DFT results

ordered Hg3Sb1.5As0.5 [R-3m], lattice fixed to that of Cd6Sb3As / r²SCAN+rVV10 (remark: doubtful) / density of states within about 0.2 eV of the Fermi energy: 0.397 states/eV per atom
TiMo3Al2C2 [P3m1], +2% uniaxial strain along [0001] / PBEsol (remark: doubtful: the k-mesh, or the interpolation on it, may be too coarse) / density of states within about 0.2 eV of the Fermi energy: 0.404 states/eV per atom
NbTiSr2O6 [P4/mmm] / LAK / density of states within about 0.2 eV of the Fermi energy: 0.227 states/eV per atom
ordered W0.5Mo0.5 [Cmmm], uniaxial strain ∥ [001]: -0.8% / AM05 / density of states within about 0.2 eV of the Fermi energy: 0.530 states/eV per atom / average Fermi velocity: 7.860 10⁵ m/s / strain energy per atom: 1.099 meV per atom / uniaxial stress (tension positive): -2.941 GPa
Nb2TaCN2 [P3m1], +1.5% equibiaxial strain in (0001) / r²SCAN+rVV10 / density of states within about 0.2 eV of the Fermi energy: 0.395 states/eV per atom
β-tin silicon, uniaxial strain ∥ [110]: +2.4% / PBE / density of states within about 0.2 eV of the Fermi energy: 0.358 states/eV per atom / average Fermi velocity: 12.72 10⁵ m/s / uniaxial stress (tension positive): 3.940 GPa
SnCdTe2 [P4mm] / PBEsol / density of states within about 0.2 eV of the Fermi energy: 0.394 states/eV per atom
NbBiLi2O6 [P4/m] / LDA / density of states within about 0.2 eV of the Fermi energy: 0.021 states/eV per atom
ordered Cu3Sn0.5Si0.5 [Pmm2], uniaxial strain ∥ [010]: +2.4% / PBEsol / density of states within about 0.2 eV of the Fermi energy: 0.242 states/eV per atom / strain energy per atom: 1.757 meV per atom / uniaxial stress (tension positive): 1.822 GPa
CuCa2O2Br2, isolated sheet / PBEsol / density of states within about 0.2 eV of the Fermi energy: 0.118 states/eV per atom
ordered PtGe0.5Si0.5 [Pmc2_1] / PBEsol / density of states within about 0.2 eV of the Fermi energy: 0.233 states/eV per atom
γ'-molybdenum monocarbide [P6_3/mmc], lattice fixed to that of MoN / PBEsol / density of states within about 0.2 eV of the Fermi energy: 0.319 states/eV per atom
LaLu3B [Pm-3m] / WC / density of states within about 0.2 eV of the Fermi energy: 1.202 states/eV per atom
TiW2N3 [I4/mmm], on the lattice of ZrW2N3 / PBEsol / density of states within about 0.2 eV of the Fermi energy: 0.587 states/eV per atom
T′-praseodymium cuprate [I4/mmm], +2.4% equibiaxial strain in (001) / r2SCAN / density of states within about 0.2 eV of the Fermi energy: 0.455 states/eV per atom / spin polarization around the Fermi energy: 79.82 % / maximum atom-resolved spin moment: 1.715 μB [measured: unstrained Pr2CuO4 (I4/mmm): ordered moment = 0.4 μB (for Cu, neutron scattering)]
MoTaSSe3 [P3m1], -1% equibiaxial strain in (0001) / PBE+D3(BJ) / density of states within about 0.2 eV of the Fermi energy: 0.445 states/eV per atom / strain energy per atom: 3.120 meV per atom / half-trace of the in-plane stress tensor (compression negative): -2.337 GPa
zirconium nitride (ZrN) [P6_3/mmc] / PBE / density of states within about 0.2 eV of the Fermi energy: 0.276 states/eV per atom
Ta2NbCN2 [P3m1] / optB88-vdW / density of states within about 0.2 eV of the Fermi energy: 0.401 states/eV per atom
NiCoHfSi2 [I-4m2], +2.4% biaxial strain in (001), no Poisson relaxation / PBEsol / density of states within about 0.2 eV of the Fermi energy: 0.833 states/eV per atom / strain energy per atom: 18.18 meV per atom / half-trace of the in-plane stress tensor (compression negative): 8.805 GPa
TaZrPb2O6 [P4/mmm], at a pressure of 8 GPa / r2SCAN / density of states within about 0.2 eV of the Fermi energy: 0.427 states/eV per atom
NiPtGeSi [Pmc2_1], sheared by +1.5% between the [001] and [100] axes / PBE / density of states within about 0.2 eV of the Fermi energy: 0.256 states/eV per atom
SbAlP2 [P-4m2] / PBE / density of states within about 0.2 eV of the Fermi energy: 0.341 states/eV per atom / average Fermi velocity: 5.001 10⁵ m/s
Nb2Se5 [I4/mmm], at a pressure of 7.5 GPa / LDA / density of states within about 0.2 eV of the Fermi energy: 0.688 states/eV per atom
Re2YSiC [Cmcm], +1.5% [100] uniaxial strain, lateral dimensions fixed / revPBE / density of states within about 0.2 eV of the Fermi energy: 0.437 states/eV per atom
Co2RhIr [R-3m], sheared by +2.25% between the [0001] and [1-100] axes / revTPSS / density of states within about 0.2 eV of the Fermi energy: 1.361 states/eV per atom / average Fermi velocity: 3.587 10⁵ m/s / spin polarization around the Fermi energy: -18.81 % / maximum atom-resolved spin moment: 1.712 μB
FeB-type TiSi [Pnma], -0.75% biaxial strain in the (001) plane / PBE / density of states within about 0.2 eV of the Fermi energy: 0.315 states/eV per atom / strain energy per atom: 1.900 meV per atom / half-trace of the in-plane stress tensor (compression negative): -2.442 GPa
Mo3TiN4 [P-6m2], +1% equibiaxial strain in (11-20) / r2SCAN / density of states within about 0.2 eV of the Fermi energy: 0.419 states/eV per atom / strain energy per atom: 4.461 meV per atom / half-trace of the in-plane stress tensor (compression negative): 7.316 GPa
V2O5 [I4/mmm], at 5 GPa / PBE / density of states within about 0.2 eV of the Fermi energy: 0.296 states/eV per atom
bct tin [I4/mmm] / r2SCAN / density of states within about 0.2 eV of the Fermi energy: 0.516 states/eV per atom / average Fermi velocity: 16.09 10⁵ m/s / c11: 55.06 GPa / c12: 61.37 GPa / c13: 49.00 GPa / c33: 52.03 GPa
CaCuP [P63/mmc], +3% uniaxial strain along [0001] / r2SCAN / density of states within about 0.2 eV of the Fermi energy: 0.142 states/eV per atom / strain energy per atom: 4.943 meV per atom / uniaxial stress (tension positive): 2.852 GPa
Co6WTa [P-6m2], uniaxial strain ∥ [11-20]: +2.4% / LDA / density of states within about 0.2 eV of the Fermi energy: 0.985 states/eV per atom
MoZrO6 [Pmm2], -3% equibiaxial strain in (100) / RPBE / density of states within about 0.2 eV of the Fermi energy: 0.946 states/eV per atom